DFT results

β-Si3N4 (0001) surface with NH2 and NH coverages of 6.0 and 6.0 nm⁻², loaded with 2.7 nm⁻² HCl, one impact of a neutral 50 eV Ar atom, incident along the normal, on a line that passes 1.67 Å from Cl 1.9 Å above the top and 1.51 Å from H 0.5 Å above the top, slab at 0 K, depths below the host's highest atom, negative above it | r2SCAN molecular dynamics (remark: one trajectory, not a mean) | kinetic energy of the projectile (at 26.7 fs) 43.16 eV | kinetic energy of the projectile (at 31.2 fs) 42.77 eV | kinetic energy of the projectile (at 42.1 fs) 28.56 eV | kinetic energy of the projectile (at 62.7 fs) 4.83 eV | kinetic energy of the projectile (at 146.9 fs) 0.51 eV | kinetic energy of the projectile (at 268.5 fs) 0.09 eV